Computed values

| Compound | Space group | Case | Method | Remark | Result |
|---|---|---|---|---|---|
| Ru(0001) (clean surface) | - | reaction HfCp(NMe2)3 → C11H22HfN3* + H* (by C-H scission; HfCp(NMe2)3 = (cyclopentadienyl)tris(dimethylamido)hafnium) at a full inhibitor layer of diethyl sulfide (bound by Et2S → C2H5S* + C2H5*; 2.5 per nm²), less one molecule per cell,, 10 Pa gas pressure, 1.57 nm² cell | transition-state theory on r2SCAN+rVV10 | not checked against measurements; assumes that the H is carried off; with estimated vibrations | log10 of the site-normalized net reaction rate in s⁻¹ at 150 °C, with competing channels neglected 4.1; log10 of the site-normalized net reaction rate in s⁻¹ at 250 °C, with competing channels neglected 4.1; log10 of the site-normalized net reaction rate in s⁻¹ at 350 °C, with competing channels neglected 3.4 |
| coherent rutile TiO2/SiO2 multilayer with periodic (100) stacking | - | 1 and 1 cation planes in turn, stress-free, space group Cmmm, the ideal rutile cell's axes | r2SCAN+rVV10 | this method missed its lab check; undoped rutile TiO2 comes out much too soft | frequency of the a-polarised soft phonon 261 cm^-1; soft-mode frequency (E ∥ b) 261 cm^-1; c-axis soft-mode frequency 129 cm^-1; soft-mode share of the a-axis lattice permittivity 0.59; fractional soft-mode contribution to ε_ion along b 0.59; soft-mode fraction of the ionic dielectric tensor component ε_ion,cc 0.89 |
| m-HfO2 | - | V_O defect, charge +2, on the O site with 3 Hf at 2.04 to 2.14 Å, atom: Hf with 6 O at 2.02 to 2.19 Å, 2.3 Å from the defect | r2SCAN ΔSCF | such values missed their lab check, which had only other elements; the frozen core may make Hf's shifts 10 to 20% too large | Hf 4f binding energy shift with respect to the pristine bulk 0.61 eV; initial-state term of ΔE_B(Hf 4f) (defective minus perfect crystal) 0.60 eV; ΔE_B(Hf 4f) due to final-state effects (vs. the pristine host) 0.01 eV |
| bare W(110) slab | - | C atom (in CO; bonded to O, and to 4 W of the surface) of reacted CO2 (split into CO (on W) and O (on W)), surface coverage 0.88 nm⁻² | RPBE ΔSCF on r2SCAN+rVV10 geometries | not checked against measurements; other products may be lower | shift in C 1s core ionisation energy (binding energy plus adsorbate-free surface work function) relative to carbon attached to 2 O in CO2 gas -7.78 eV |
| β-Si3N4(0001) (6.0 NH2/nm², 6.0 NH/nm²) | - | O atom (in C13H17HfO; bonded to C and Hf; accepting an H bond from N) of the adsorbed product of the step N-H* + Hf(MeCp)2Me(OMe) → N-Hf(MeCp)2(OMe)* + CH4, surface coverage 0.67 nm⁻² | r2SCAN on r2SCAN+rVV10 geometries | the product may have lower forms | Bader charge on O in the ground state -1.22 e; atoms-in-molecules (AIM) charge on O with the core vacancy present and its charge counted -0.72 e; adsorbate Bader electron gain in the core-hole state (overstates charge transfer) 0.13 |
| O interstitial in 4:2:3 (In:Ga:Zn) amorphous In-Ga-Zn oxide | - | at a site where it rests at charge 0 as a peroxide ion, with O bonded to Zn at 1.91 Å, Zn at 2.05 Å, and O bonded to In at 2.13 Å, In at 2.28 Å, In at 2.52 Å | HSE06 (relaxed in HSE06) | a learned potential made the glass; not checked against measurements, and a related check on crystals missed; one site in one model | E_c − ε(0/-) -0.45 eV; E_c − ε(-/2-) 1.08 eV; ε(0/2-) − E_v 1.82 eV; acceptor ionization energy (0/-) 2.59 eV; ε(-/2-) − E_v 1.06 eV |
| In2O3 (Ia-3) doped with aluminum to 9.5×10²⁰ cm⁻³ (3.12% of the indium sites) | - | neutral dopant in a periodic supercell, site coordinated by 6 O, undoped r2SCAN lattice parameters, site symmetry -3, without SOC | TASK on r2SCAN geometries | not checked against measurements; another form is close in energy, and other methods may prefer it | doped-to-undoped conduction band velocity ratio at the filling level for one electron per dopant, corrected for supercell band folding 0.98; Bloch character of the unfolded conduction band at the filling level for one electron per dopant atom 99 %; contribution of aluminum orbitals to the conduction band at the hypothetical Fermi surface for one electron per dopant 0.4 %; projection of the pristine host conduction band onto the atom the dopant replaces, at the Fermi energy assuming one electron per dopant 1.7 % |
| amorphous InGaZnO4 of low density (5.24 g/cm³) | - | O atom (bonded to 2 In and 1 Ga at 1.84 to 2.10 Å), defect-free, quenched sample 6 | r2SCAN with semicore states | such values missed their lab check; a learned potential made the glass | ¹⁷O quadrupole coupling C_Q (eQV_zz/h) 5.38 MHz |
| a-InGaZnO (In:Ga:Zn = 1:2:1) | - | In atom (with a share of the trapped electrons; neighbours O at 2.23, 2.24 and 2.33 Å; nearest metal Zn at 3.00 Å; 2.3 Å from the defect) at an O vacancy holding one H (charge -1; as H on metal; the missing O was bonded to 3 In and 1 Ga; nearest metals Ga at 2.3 Å, In at 2.3 Å, In at 2.4 Å, In at 2.5 Å and Zn at 3.1 Å) | r2SCAN ΔSCF | not checked against measurements; a learned potential made the glass; it may ionize in a larger cell; metals trap two of the electrons, and in HSE06 such forms are almost never as stable as charge +1; includes a lasting rearrangement of the glass; without the cell's charged background, about 0.2 eV higher per unit of positive charge | In 3d BE shift vs. mean In BE of the defect-free film -0.64 eV |
| bare TiN(100) with adsorbed AlMe2Cl | - | molecular adsorption, coverage 0.86 nm⁻² | vdW-DF2 | the same calculation in r2SCAN+rVV10 missed its lab check; counts from the monomer, though the vapour can be largely dimers | E_ad (negative values indicate attraction to the surface) -1.63 eV |
| aqueous conversion of [Ru(SO4)2(H2O)4]⁻ (octahedral, doublet, ligand bound by 2 sulfuryl O) to [Ru(SO4)2(H2O)3]⁻ (octahedral, doublet, ligand bound by 3 sulfuryl O) | - | balanced by liquid water; ligand, in any protonation state: sulfate | ωB97M-V/SMD//B3LYP-D4 with no outer waters | not checked against measurements | standard Gibbs energy change at 25 °C 15.2 kJ/mol |
| Si2Ti | Cmcm, orthorhombic | freestanding (110) thin film (t = 0.46 nm), 8 atomic layers, symmetric Si termination, as-cut d_12 = 0.40 Å to the subsurface Si layer, T = 300 K, I ∥ [001] | RPBE on rescaled r2SCAN geometries | not checked against measurements | ballistic Landauer conductance per width 4.29 G₀/nm; ballistic electrical conductance divided by cross-section area 0.723 ×10¹⁵ S/m²; per-area ballistic conductance ratio (G/A)/(G/A)_bulk 1.98; (σ/τ)/(σ/τ)_bulk at equal constant τ 1.46 |